First-principles data

When a tin antisite on the strontium site (Sn(Sr)) in Sr2SnS4 [#40] (site 4b at 0.25 0.19 0.46) is calculated with r2SCAN+rVV10 with HSE06 band edges (remark: further charges may be stable), the emission linewidth at room temperature for electron capture by the +1 charge state is 0.46 eV.
We ran r2SCAN with HSE06 band edges on hydrogen in an interstitial position (H(i)) in Ga2Al2As2O9 [#55] and found that its (+/-) defect level above the top of the valence band is 3.55 eV and its (+/-) defect level below the bottom of the conduction band is 1.44 eV.
When a (0001)-oriented surface of Ba5Ga2Al3Sn [#187] (a half-occupied layer of Ba termination above BaGa and, on the other side, a half-occupied layer of Ba termination above BaSn) is calculated with r2SCAN, the mean E_surf is 0.52 J m⁻² and the mean surface stress (fxx + fyy)/2 (tension positive) is 0.7 N/m.
We ran r2SCAN+rVV10 on TlThTe2Br [#11] and found that its E above hull is 45 meV/atom, its cohesive energy (E_coh) is 4.26 eV atom⁻¹, its mass per unit volume is 6.60 g cm⁻³ and its SOC-corrected formation energy is -1.188 eV atom⁻¹.
We ran r2SCAN on a fluorine–scandium defect pair (F(O)–Sc(Hf)) in monoclinic HfO2 and found that its lowest obtained energy ΔE_min at 4.87 Å defect spacing and charge 0, measured from the closest-pair configuration is 0.33 eV and its lowest obtained energy ΔE_min at 4.98 Å defect spacing and charge 0, measured from the closest-pair configuration is 0.35 eV.
We ran r2SCAN+rVV10 with HSE06 band edges on a cadmium monovacancy (V(Cd)) in Cd3TeS2 [#43] (site 16b at 0.02 0.08 0.51, in the growth that favours it most) and found that its formation energy at the VBM for charge state -2 is 3.59 eV.
We ran PBE0 on an oxygen–silicon divacancy (V(O)–V(Si)) in α-quartz SiO2 [#154] (remark: v_O–v_Si(-2) may not be converged; v_O–v_Si(-4) may not be converged) and found that its (2-/4-) defect level above the top of the valence band is 8.16 eV.
When a (111)-oriented surface of ZrRu3C [#221] (C termination above ZrRu3) is calculated with r2SCAN, the work function Φ is 4.88 eV.
We ran r2SCAN on a (100)-oriented surface of xenotime YPO4 (O termination above YPO2) and found that its surface energy per unit area is 0.76 J m⁻².
When a random alloy of Sc0.5Y0.5VO4 [I41/amd] is calculated with HSE06, the theoretical bandgap energy is 4.29 eV.
When N on O's site in MgO [Fm-3m] is calculated with HSE06, the emission linewidth at room temperature for electron capture by the 0 charge state is 0.77 eV.
When a (100)-oriented surface of Y4Co4Ga [#12] (Y termination above Y and Co) is calculated with r2SCAN, the on-site magnetic moment μ of the outermost Co atoms is 1.48 μ_B.
We ran DD-RSH-CAM on an arsenic antisite on the indium site (As(In)) in chalcopyrite-ordered InGaAs2 and found that its (2+/+) defect level above the top of the valence band is 0.37 eV, its (2+/+) defect level below the bottom of the conduction band is 0.62 eV, its (+/0) defect level above the top of the valence band is 0.74 eV and its (+/0) defect level below the bottom of the conduction band is 0.26 eV.
When a (001)-oriented surface of YPdGa2 [#63] (Ga termination above YPd) is calculated with r2SCAN, the surface energy per unit area is 1.47 J m⁻².
When Se vacancy in Sb4(P2Se6)3 [P21/c] (site 4e at 0.13 0.15 0.06) is calculated with HSE06, the (2+/0) defect level above the top of the valence band is 0.39 eV, the (2+/0) defect level below the bottom of the conduction band is 1.68 eV, the (0/-) defect level above the top of the valence band is 1.80 eV, the (0/-) defect level below the bottom of the conduction band is 0.27 eV, the (-/2-) defect level above the top of the valence band is 1.86 eV and the (-/2-) defect level below the bottom of the conduction band is 0.21 eV.
We ran r2SCAN with HSE06 band edges on Ti on Ta's site in LiTa3O8 [C2/c] (site 8f at 0.24 0.09 0.75) and found that its emission linewidth at room temperature for electron capture by the 0 charge state is 0.73 eV.